{"compound": "Cu2GaAlO4", "space_group": "P2/c", "system": "N dopant on an O site", "method": "r²SCAN, against HSE06's band edges", "defect's deepest level, from the nearer band edge [eV]": 0.62, "defect's acceptor level, above the valence-band top [eV]": 0.62}
{"compound": "Li13Zn11N12", "space_group": "P1", "system": "(101) surface", "method": "r2SCAN", "surface energy [J/m²]": 1.1}